Calculated properties

Crystal	Symmetry	Functional	Remark	Formation energy [eV/atom]
monoclinic HgCsBrI2	P2_1/m	DFT-LDA	doubtful: it includes the strain energy of another functional's geometry	-1.17
Mn3Pt12Ga	P4/mmm	BLYP	doubtful: it includes the strain energy of another functional's geometry	-0.25